Computed values

We ran PBEsol on SnSi2C3 (space group P3m1) (remark: without LO-TO splitting) and found that its highest optical phonon frequency at Γ is 866 1/cm.